With PBEsol ΔSCF on r²SCAN+rVV10 geometries, we obtain for a C atom (in C3H10HfNO2; bonded to 3 H and N) of the adsorbed product of the step O-Hf(NEtMe)2(OH)* + H2O → O-Hf(NEtMe)(OH)2* + HNEtMe (earlier: Hf(NEtMe)4 binds at O-H and loses NEtMe as HNEtMe, then H2O replaces the grafted group's NEtMe with OH, releasing HNEtMe) on SiO<sub>2</sub>(101) (α-cristobalite, single SiOH: 4.9 nm⁻²) (coverage = 0.61/nm2) (remark: its lab check passed, but had no case like this; the product may have lower forms) a C 1s binding energy (referenced to the vacuum level of the adsorbate-free surface, calibrated to one measured line) of 291.22 eV.